BaPdF2 (Fm-3m)
functional: DFT (PBE)
formation energy: -2.1 eV/atom

Cs2Co2O5 (Cmcm)
functional: r²SCAN+U
theoretical energy band gap: 1.6 eV

scheelite lutetium lithium fluoride
functional: DFT (r2SCAN)
theoretical minimum direct band gap: 8.05 eV
experimental value: band gap = 11.0 eV (scheelite)

Mo3As (Pm-3n)
functional: DFT (r2SCAN)
ρ_calc: 10.03 g/cm³
formation energy with respect to competing phases: 162 meV/atom
atomization energy per atom: 4.96 eV/atom
DOS at E_F: 0.57 per eV per atom

cubic Laves phase HfNi2
functional: DFT (r2SCAN)
magnetization M: 0.0 μ_B/atom

AcCuSe2 (P2_1/c)
functional: DFT (r2SCAN)
ρ_calc: 7.41 g/cm³
formation energy with respect to competing phases: 14 meV/atom
atomization energy per atom: 4.66 eV/atom

KLiP2O6 (C2)
functional: DFT (r2SCAN)
formation energy: -2.4 eV/atom

PbPt2I6 (C2/m)
functional: r²SCAN+rVV10
magnetization M: 0.0 μ_B/atom

RbKMnBr5 (Pmmm)
functional: r²SCAN+U
cell volume per atom: 35 Å^3/atom

BaInS2Br (C222_1)
functional: r²SCAN+rVV10
magnetization M: 0.0 μ_B/atom

BaSrCaWO6 (Cm)
functional: hybrid DFT (HSE06)
theoretical minimum direct band gap: 4.50 eV

Li2SrGe (Pmmn)
functional: DFT (r2SCAN)
magnetization M: 0.0 μ_B/atom

defect chalcopyrite mercury gallium sulfide (I-4)
functional: hybrid DFT (HSE06)
theoretical minimum direct band gap: 2.66 eV
experimental value: smallest direct gap = 2.84 eV (thiogallate, 300 K, optical)

U3ON2 (C2/m)
functional: DFT (r2SCAN)
max. atomic moment: 1.80 μ_B
net magnetization: 0.00 T
magnitude of the spin polarisation of the Fermi-level density of states: 0.0 %
lowest energy among non-FM spin configurations, referenced to FM: -28 meV per magnetic atom

Sr2MnTiO6 (Fm-3m)
functional: DFT (PBE)
ρ_calc: 5.34 g/cm³
formation energy with respect to competing phases: 2 meV/atom
atomization energy per atom: 5.84 eV/atom

wurtzite-stannite Ag2HgSnSe4
functional: r²SCAN+rVV10
compression modulus: 45 GPa